First-principles data

crystal & space group & case & functional & remark & substitution energy E$_{sub}$ [eV] \\
\hline
Ge$_2$ZrTiO$_6$ & No. 160 & Ga dopant on a Ge site (site 2 of 2), sublattice concentration 1/6 & HSE06 & - & 0.56 \\
Sb$_2$AsSe$_2$ & No. 12 & P dopant on a Sb site (3-fold site), sublattice concentration 1/12 & r2SCAN+D3(BJ) & - & 0.51 \\
karrooite (magnesium dititanate) & - & C dopant on an O site (next to 2 Mg and 2 Ti), sublattice concentration 1/30 & HSE06 & - & 9.14 \\
Ba$_4$Se$_2$IBr & No. 10 & S dopant on a Se site (site 2 of 2), sublattice concentration 1/8 & r²SCAN & - & -0.16 \\
B20 PtAl & P213 & Ru substituting for Al, 1 in 16 & r2SCAN+D3(BJ)-ATM & - & 3.74 \\
CsRbSn2O3 & R-3m & P substituting for O, 1 in 12 & r2SCAN+D3(BJ) & doubtful: it includes the strain energy of another functional's geometry & 5.05 \\
Rh3Te8 & R-3 & Br substituting for Te (4-fold site), 1 in 24 & PET-OMAD-S (machine-learned potential) & - & 0.67 \\
WPd3Cu2 & P4/mmm & Ag substituting for Cu, 1 in 8 & SevenNet-l3i5 (machine-learned potential) & - & 0.33 \\
ε-tantalum(III) nitride & No. 189 & Lu dopant on a Ta site (6-fold site), sublattice concentration 1/18 & GGA-PBEsol & - & -0.67 \\
MnFe$_4$ & No. 166 & Cu dopant on a Mn site, sublattice concentration 1/7 & r²SCAN & doubtful: the cell isn't fully relaxed & -0.45 \\
MnNi5P & P4/mmm & Cu substituting for Ni (11-fold site), 1 in 20 & HSE06 & doubtful & 0.54 \\
Co2Al5 & P63/mmc & Pd substituting for Al (next to 6 Al and 6 Co), 1 in 20 & r²SCAN & - & 0.39 \\
In$_3$NPAs & No. 8 & O dopant on a P site (site 1 of 2), sublattice concentration 1/6 & MACE-MPA-0 (machine-learned potential) & - & -1.82 \\
InGa$_4$AlP$_6$ & No. 25 & Sn dopant on a Ga site (site 2 of 4), sublattice concentration 1/8 & r²SCAN & - & 2.08 \\
TiIr$_4$Zn$_2$Ga & No. 123 & Hf dopant on a Ti site, sublattice concentration 1/4 & MACE-MPA-0 (machine-learned potential) & - & -0.14 \\
Nb$_2$IrPdSi$_2$ & No. 26 & Zn dopant on a Si site (site 1 of 2), sublattice concentration 1/8 & GGA-PBEsol & - & 1.73 \\
Sc$_3$IrGa$_3$ & No. 12 & Al dopant on a Ga site (next to 1 Ga and 3 Ir), sublattice concentration 1/18 & HSE06 & doubtful: the cells may differ in a second way, such as a distortion that only some of them made, so their differences needn't come from the stated change & -0.28 \\
MgRhSb & No. 216 & In dopant on a Mg site, sublattice concentration 1/8 & r²SCAN & - & 0.40 \\
B2 cobalt monoaluminide & - & Pb dopant on an Al site, sublattice concentration 1/16 & optB88-vdW & doubtful: it includes the strain energy of another functional's geometry & 4.63 \\
WMo$_3$P$_6$As$_2$ & No. 8 & Ge dopant on a P site (site 2 of 6), sublattice concentration 1/18 & BEEF-vdW & doubtful: it includes the strain energy of another functional's geometry & 1.03 \\
ilmenite CdSnO3 & R-3 & Zn substituting for Cd, 1 in 8 & r²SCAN & - & -0.16 \\
Ta$_2$VMoC$_2$ & No. 156 & Mn dopant on a vanadium site, sublattice concentration 1/4 & GGA-PBEsol & - & 1.01 \\
Ti$_3$Pt$_4$Si$_4$ & No. 12 & Sn dopant on a Si site (next to 6 Pt and 3 Ti), sublattice concentration 1/12 & GGA-PBEsol & - & 1.80 \\
ZrTa2 & P63/mmc & W substituting for Ta (6-fold site), 1 in 24 & GGA-PBEsol & - & -0.28 \\